With PBEsol on r²SCAN+rVV10 geometries, we obtain for a Pca2_1 ZrO2 (001) slab in vacuum (6 cation layers) (bulk P ∥ c, 1 HCl/face taken up in a 27 Å² cell, P+ and P− faces as cut) (remark: not checked against measurements) an energy of the parent bulk crystal relative to the bulk monoclinic (P21/c) phase of 52.3 meV per cation.
With HSE06 on r²SCAN+rVV10 geometries, we obtain for a Pca2_1 HfO2 (001) slab in vacuum (6 cation layers) (bulk P ∥ c, 2 H2O/face taken up in a 26 Å² cell, P+ and P− faces as cut) (remark: not checked against measurements) an energy of the parent bulk crystal relative to the bulk monoclinic (P21/c) phase of 72.4 meV per cation.